DFT results

hydroxylated monoclinic HfO2(-111), with 2.3 terminal OH and 2.3 bridging OH per nm², C atom (in C10H24N3W; bonded to 3 H and N; one of 2 alike) of the adsorbed product of the step O-H* + W(NtBu)2(NMe2)2 → O-W(NtBu)2(NMe2)* + HNMe2, coverage 0.76 per nm²
functional: r2SCAN on r2SCAN+rVV10 geometries
remark: the product may have lower forms
Bader charge of C (ground state): 0.20 e
Bader charge of C (with the core hole, counting its charge): -0.82 e
adsorbate's gain of Bader electrons with the core hole (which overstates the charge transfer): 0.17
range of the initial-state C 1s shifts over the like atoms (highest less lowest): 0.27 eV

the reaction SiH3N(C(CH3)(NCH(CH3)2))(CH(CH3)2)* → SiH2N(C(CH3)(NCH(CH3)2))(CH(CH3)2)* + H* on Si-terminated NiSi2(111)
functional: harmonic transition-state theory on optB88-vdW//rev-vdW-DF2
remark: the same calculation in rev-vdW-DF2 missed its lab check on barriers; a lower, chelated state may have been missed
log10 of the forward rate constant in s⁻¹ (200 °C): 2.2
log10 of the forward rate constant in s⁻¹ (300 °C): 3.6
log10 of the forward rate constant in s⁻¹ (400 °C): 4.6

amorphous In-Ga-Zn-O (In:Ga:Zn = 10:1:1), O atom (bonded to 3 In; 2.92 Å from the defect) at interstitial H (charge -1; as a hydroxyl; nearest metals Ga at 2.5 Å, In at 2.7 Å, In at 2.9 Å, In at 2.9 Å and In at 2.9 Å)
functional: r2SCAN meta-GGA
remark: not checked against measurements; a learned potential made the glass; metals trap two of the electrons, and in HSE06 such forms are almost never as stable as charge +1; without the cell's charged background, about 0.2 eV higher per unit of positive charge; with the core hole its sign may differ
initial-state O 1s binding-energy shift (relative to its element's mean in the defect-free film): -0.29 eV
initial-state O 1s binding-energy shift (relative to the same atom without the defect): -0.15 eV

sphalerite-type CdTe, vacant Te site (Va(Te)), most stable geometry for each charge state
functional: HSE06 hybrid DFT
remark: not checked against measurements
change in formation energy at a hydrostatic volume change of -1.5% (charge +2, Fermi level at the valence band top): 140 meV
change in formation energy at a hydrostatic volume change of +1.5% (charge +2, Fermi level at the valence band top): -141 meV
change in formation energy at -2% biaxial strain in the (001) plane in the most favourable orientation (charge +2, Fermi level at the valence band top): 223 meV
change in formation energy at +2% biaxial strain in the (001) plane in the most favourable orientation (charge +2, Fermi level at the valence band top): 34 meV
change in formation energy at -1% strain under uniaxial stress along [110] in the most favourable orientation (charge +2, Fermi level at the valence band top): 110 meV
change in formation energy at +1% strain under uniaxial stress along [110] in the most favourable orientation (charge +2, Fermi level at the valence band top): 12 meV

InGaZnO4 (amorphous), one Ne atom, at one cell's bottleneck, in a ring of 2 Ga, 2 In, 1 Zn and 5 O atoms, centred 1.46 Å from the nearest atom of the undisturbed glass, closest contact Ne to O 2.22 Å, at the transition state
functional: r2SCAN+rVV10
remark: a learned potential made the glass; bonds of the glass change; the top is approximate, as no saddle converged
harmonic wavenumber of the guest with the glass held still (highest mode): 440 cm-1
harmonic wavenumber of the guest with the glass held still (2nd highest mode): 250 cm-1

monoclinic ZrO2, Mo on the Zr site (Mo(Zr)), charge -1, spin 3/2, about C1 symmetry, nucleus: O with 3 Zr at 2.14 to 2.25 Å and 1 Mo at 2.16 Å, 2.16 Å from the atom with the most spin
functional: DD-PBE0 on HSE06 geometries
isotropic ¹⁷O hyperfine coupling a: 1.33 MHz
axial ¹⁷O hyperfine coupling b (A∥ = a + 2b): 1.07 MHz
quadrupole coupling eQVzz/h of ¹⁷O: -1.57 MHz
net spin on the atom (in its Voronoi cell): 0.059 electrons

gallium zinc oxide (amorphous, 1 Ga per 1 Zn), Zn atom (bonded to 4 O; 3.63 Å from the defect) at an O vacancy (charge 0; the missing O was bonded to 1 Ga and 3 Zn; nearest metals Zn at 1.6 Å, Ga at 1.6 Å, Zn at 1.8 Å, Ga at 3.0 Å and Zn at 3.0 Å)
functional: HSE06 on r2SCAN geometries
remark: such values missed their lab check; a learned potential made the glass
quadrupole coupling C_Q of ⁶⁷Zn: 15.5 MHz

initially bare Si(100), with buckled dimers (p(2×2)), then modified (added Cl: 13.5 per nm²), recoil ejection of SiCl3 from the surface, kick along the outward normal to the group SiCl3 as a whole, which has 1 Si-Si bond to the surface and whose Si lies 1.88 Å below the highest atom, 1.18 nm² cell at 0 K, one trajectory after a recoil of 3.445 eV, the departing fragment being the kicked atoms with any ligands that hung on them, less any that have broken away
functional: r2SCAN molecular dynamics
remark: may be off, as the trajectory didn't conserve energy well
magnetic moment within the departing fragment's atomic spheres (at 23.68 fs): 0.00 μB
magnetic moment within the departing fragment's atomic spheres (at 51.5 fs): 0.00 μB
magnetic moment within the departing fragment's atomic spheres (at 83.3 fs): 0.00 μB
magnetic moment within the departing fragment's atomic spheres (at 131 fs): 0.00 μB
magnetic moment within the departing fragment's atomic spheres (at 270.11 fs): 0.08 μB
magnetic moment within the departing fragment's atomic spheres (at 373.45 fs): 0.09 μB

V_O near the nitrided SiO2/polar-face 4H-SiC interface, 0.6 Å into the amorphous SiO2 from interface 2, the C face, (000-1), of 4H-SiC against nitrided SiO2, total charge +1, reaction: among the atoms of Si-H-C, a step that breaks C-H and forms C-Si and O-H
functional: r2SCAN meta-GGA
remark: one path at one site in one model; a more direct path may be much lower; the products have a lower arrangement; only H's modes are counted; not checked against measurements
zero-point correction to the forward barrier (with hydrogen): -0.106 eV
zero-point correction to the forward barrier (with deuterium): -0.075 eV
zero-point correction to the reverse barrier (with hydrogen): -0.134 eV
zero-point correction to the reverse barrier (with deuterium): -0.094 eV
zero-point correction to the reaction energy (with hydrogen): 0.028 eV
zero-point correction to the reaction energy (with deuterium): 0.020 eV

Mo(110)-(2×1)-O (θ = 1/2, 3-fold hollow sites), O atom (bonded to Mo, and to 3 Mo of the surface) of intact adsorbed MoOCl4, coverage 0.89 × 10¹⁴ cm⁻²
functional: r2SCAN+rVV10
remark: partly dissociated, with a bond stretched by over 18%; at best metastable, as a reacted form is lower
bond length O-Mo: 2.06 Å
shortest bond length O-Mo (to the surface): 2.05 Å
longest bond length O-Mo (to the surface): 2.22 Å
height above the adsorbate-free surface's top heavy atom: 0.2 Å

As DB (backed by 2 Ga + 1 In) near the Al2O3/In0.5Ga0.5As(110) interface, 1.0 Å into the In0.5Ga0.5As from interface 1, the upper (110) face of In0.5Ga0.5As against Al2O3, total charge 0, reaction: among the atoms of As• + HCl, a step that breaks As-Ga, Al-O, Al-O, Al-O, Al-Cl and O-H and forms As-Cl, Ga-O, Al-O, Al-H, O-Al, Al-O and Al-H
functional: r2SCAN meta-GGA
remark: one path at one site in one model; a more direct path may be much lower; may include a change elsewhere in the stack; not checked against measurements
energy of the transition state relative to the neutral dangling bond alone and HCl in the gas: 2.34 eV

atomistic model 2 of the all-amorphous SiO2-on-InGaZnO4 stack, added F atom (bonded to 1 Si at 1.62 Å; 0.3 Å into the amorphous InGaZnO4 from the interface) at an O vacancy with added H and F (charge +2; 0.9 Å into the amorphous InGaZnO4 from the interface) in a stack
functional: r2SCAN ΔSCF on HSE06 geometries
remark: atoms' shifts narrowly missed their lab check; one small model of the interface
core-level F 1s binding energy (from the valence band maximum of amorphous InGaZnO4, calibrated to one measured line): 686.33 eV

MoO2Cl2 adsorbed on fluorinated bixbyite In2O3(111), with 10.1 F per nm², coverage 0.56 per nm², intact
functional: HSE06-D3//r2SCAN+rVV10
remark: not checked against measurements; one of several forms of this termination; at best metastable, as a reacted form is lower in r2SCAN+rVV10
adsorption energy (negative if bound): -1.53 eV

amorphous In-Ga-Zn-O (In:Ga:Zn = 2:3:1), O atom (bonded to 2 In and 1 Ga; to 1 In, 1 Ga and 1 Zn without the defect; 3.46 Å from the defect) at interstitial H (charge +1; as a hydroxyl; nearest metals Zn at 2.5 Å, Ga at 2.6 Å, In at 2.6 Å, In at 2.7 Å and In at 2.7 Å)
functional: LAK on r2SCAN geometries
remark: such values missed their lab check; a learned potential made the glass
quadrupole coupling C_Q of ¹⁷O: 3.01 MHz

dissociation of adsorbed CH3C into adsorbed CH2C and H on the Co/Si-terminated CoSi2(110) surface
functional: r2SCAN+rVV10//rev-vdW-DF2
remark: not checked against measurements
reaction energy (each species adsorbed separately): 0.66 eV

GeS2 (amorphous), reaction Ge-S + HBr → Ge-Br + H-S of one molecule with one Ge-S bond, attack on the Ge of an GeS4 unit at one 2.21 Å bond chosen for a low saddle point, leaving S shared by 2 Ge with a bridging angle of 99°
functional: PBE0-D3(BJ) on r2SCAN+rVV10 geometries
remark: a learned potential made the glass; the attacked bond doesn't fully break
calculated gap of the cell at Γ (at the transition state): 3.26 eV
calculated gap of the cell at Γ (in the product): 3.06 eV

amorphous In-Ga-Zn-O (In:Ga:Zn = 3:1:1), O atom (bonded to 3 In and 1 Ga; 2.69 Å from the defect) at an O vacancy with one H 2.2 Å away (charge -1; as H on metal; the missing O was bonded to 4 In; the metals nearest to the vacant site are In at 1.8 Å, In at 2.0 Å, In at 2.4 Å, In at 2.6 Å and In at 3.7 Å)
functional: r2SCAN meta-GGA
remark: such values missed their lab check; a learned potential made the glass; it may ionize in a larger cell; metals trap two of the electrons, and in HSE06 such forms are almost never as stable as charge +1
quadrupole coupling C_Q of ¹⁷O: -3.33 MHz
field-gradient asymmetry η: 0.64

Hf [P63/mmc], As substituting for Hf at the I2 intrinsic stacking fault on (0001)
functional: RPBE on r2SCAN geometries
remark: not checked against measurements
segregation energy (on the site nearest the fault plane, negative if bound): -0.431 eV

indium zinc oxide (amorphous, 5 In per 1 Zn), In atom (bonded to 6 O; 3.13 Å from the defect) at an O vacancy (charge +2; the missing O was bonded to 4 In; nearest metals In at 2.1 Å, In at 2.4 Å, In at 2.6 Å, In at 3.1 Å and In at 3.1 Å)
functional: LAK on r2SCAN geometries
remark: such values missed their lab check, which had only other elements; a learned potential made the glass
quadrupole coupling C_Q of ¹¹⁵In: 211 MHz

Ni at the Cu(111)/Ta2N(0001) coincidence interface (trigonal Ta2N, Ta-terminated), one solute atom per 0.72 nm², with Ta2N strained -1.2% and -1.2% to fit a 13:9 surface-cell match at 13.9° rotation
functional: DFT (PBEsol)
remark: the same calculation in r2SCAN missed its lab check; an idealized interface, with no sites tried inside the Ta2N; the conductor would break within itself first
Rice-Wang change in the work of separation per solute atom (negative if embrittling) (solute on the Ta2N fracture surface): 0.13 eV

reaction AlH(dmap)* → Al(dmap)* + H* on Al-terminated Ni2Al3(10-11), dmap: 1-dimethylamino-2-propoxide
functional: rev-vdW-DF2
remark: this method puts whole depositions too far uphill
reaction energy (each species adsorbed separately): 0.02 eV

TiO2(001) (anatase, hydroxylated, terminal OH at 4.7 nm⁻²), adsorbed product of the step O-H* + AlCl3 → O-AlCl2* + HCl, coverage 0.78 × 10¹⁴ cm⁻²
functional: r2SCAN on r2SCAN+rVV10 geometries
remark: the real surface's full reconstruction is left out; the product may have lower forms
shift of the vacuum level by the adsorbate (relative to the adsorbate-free surface): 0.57 eV

indium gallium oxide (amorphous, 3 In per 1 Ga), O atom (neighbours Ga at 1.86 Å (which has 3 O), In at 2.13 Å (5 O), In at 2.21 Å (5 O); 1.88 Å from the defect) at an O vacancy with one H 3.6 Å away (charge -1; as H on metal; the missing O was bonded to 3 In and 1 Ga; the metals nearest to the vacant site are Ga at 1.3 Å, In at 1.7 Å, In at 2.6 Å, In at 2.6 Å and In at 3.7 Å)
functional: LAK ΔSCF on r2SCAN geometries
remark: not checked against measurements; a learned potential made the glass; metals trap two of the electrons, and in HSE06 such forms are almost never as stable as charge +1; without the cell's charged background, about 0.2 eV higher per unit of positive charge
core-level O 1s binding-energy shift (relative to its element's mean in the defect-free film): -0.66 eV

O atom in an interstitial position near the boundary between monoclinic HfO2(001) and amorphous SiO2, 0.1 Å inside a-SiO2 from interface 2, Si coordination number 2 (q = 0) and 2 (q = -2)
functional: HSE06 hybrid DFT
remark: one site in one model; the defect moves or rebonds away from this site; its depth differs with its charge; this method missed its lab check
isotropic O-17 hyperfine coupling of the atom with the most spin (charge state -1): -32.9 MHz